Q: What does hybrid DFT (HSE06) give for W4Zr3HfN4 (I4mm)?
A: The mean atomic volume is 13.3 A^3/atom.